crystal & space group & case & functional & remark & formation energy [eV] \\
\hline
Ca2Pt4ZnSn3 & P-4m2 & neutral Zn interstitial (Zn_i), 30-atom cell, from the pure elements & MACE-MPA-0 (machine-learned potential) & - & 0.93 \\
MgCd2Zn3Se6 & Cm & neutral Zn on the Cd site (Zn_Cd) (site 1 of 2), 36-atom cell, from the pure elements & r²SCAN & - & -0.18 \\
Sr2MgAu4Ge3 & P-4m2 & neutral O interstitial (O_i), 30-atom cell, from the pure elements & r2SCAN+rVV10 & - & -3.02 \\
SnSi6 & C2/m & neutral vacant Si site (Va_Si) (site 2 of 6), 42-atom cell, Sn-rich & PBEsol & doubtful & 2.66 \\
Hf6FeNi & C2/m & neutral H interstitial (H_i), 32-atom cell, from the pure elements & HSE06 & doubtful: it includes the strain energy of another functional's geometry & -0.69 \\
RuRh6Pd & P4/mmm & neutral Rh on the Pd site (Rh_Pd), 32-atom cell, from the pure elements & r²SCAN & - & -0.19 \\
Pt9Cu2In & P4/mmm & neutral Pt vacancy (site 1 of 4), 24-atom cell, from the pure elements & PBEsol & - & 0.96 \\
Ta2Rh5Ni & Pbam & neutral Rh vacancy (site 3 of 3), 32-atom cell, from the pure elements & optB86b-vdW & doubtful: it includes the strain energy of another functional's geometry & 2.68 \\
ZrPtSi2 & P2_1/m & neutral Si interstitial (Si_i), 32-atom cell, from the pure elements & r2SCAN+D3(BJ)-ATM+SOC & doubtful: it includes the strain energy of another functional's geometry & 3.67 \\
Au4In4Bi3Sb & Cm & neutral In interstitial, 36-atom cell, from the pure elements & PBEsol & - & 1.12 \\
Hf4Nb2Al3C3 & C2/c & neutral Al interstitial, 24-atom cell, from the pure elements & PET-OMat-S (machine-learned potential) & - & 0.93 \\
Nb2WMo & F-43m & neutral Nb-on-Mo antisite, 32-atom cell, from the pure elements & PET-OMAD-S (machine-learned potential) & - & 0.19 \\
YFeIn5 & P4/mmm & neutral B interstitial, 28-atom cell, from the pure elements & r²SCAN & - & 1.93 \\
CaMg8Rh4 & C2/m & neutral B interstitial (B_i), 26-atom cell, from the pure elements & r²SCAN & - & 0.59 \\
W2MoCrN4 & P-6m2 & neutral C interstitial, 32-atom cell, from the pure elements & HSE06 & doubtful: it includes the strain energy of another functional's geometry & 3.29 \\
CaScAu4Al2 & R-3m & neutral vacant Au site (Va_Au) (10-fold site), 32-atom cell, from the pure elements & r2SCAN+SOC & doubtful: it includes the strain energy of another functional's geometry & 0.71 \\
Pt4SSe5Te2 & P1 & neutral S on the Pt site (S_Pt) (site 4 of 4), 24-atom cell, from the pure elements & r2SCAN+rVV10 & - & 2.38 \\
AgNi5Te8 & I-4m2 & neutral vacant Ni site (Va_Ni) (6-fold site), 28-atom cell, from the pure elements & SCAN+rVV10 & doubtful: it includes the strain energy of another functional's geometry & 1.45 \\
Y4Se5Te & C2/m & neutral F interstitial (F_i), 30-atom cell, from the pure elements & r2SCAN+rVV10 & - & -2.53 \\
TiPt & P4/mmm & neutral O interstitial (O_i), 32-atom cell, Ti-rich & MACE-MPA-0 (machine-learned potential) & - & -3.02 \\
V6RhCu & Pm-3 & neutral vacant Cu site (Va_Cu), 32-atom cell, from the pure elements & HSE06 & doubtful: it includes the strain energy of another functional's geometry & 3.05 \\
TaNbO5 & P2/m & neutral Nb interstitial (Nb_i), 28-atom cell, from the pure elements & LDA & doubtful: it includes the strain energy of another functional's geometry & -0.01 \\
Ba2Au4In3Sb & P-4m2 & neutral vacant Ba site (Va_Ba), 30-atom cell, from the pure elements & PBEsol & doubtful: it relaxed to a cell whose proportions differ from the given one's by over 8% & 3.33 \\
Mg5Au4Ge & P4/mmm & neutral vacant Mg site (Va_Mg) (site 3 of 3), 40-atom cell, from the pure elements & PBEsol & - & 1.32 \\